## Al2La (space group Fd-3m, no. 227)
PBEsol + defect scattering theory results
remark: not checked against measurements; this defect holds the excess only below a site fraction of about 1e-09 at 400 °C
dilute-limit residual resistivity increase per at.% of excess La, off-stoichiometry accommodated by vacancies on the Al sublattice: 78.3 μΩ cm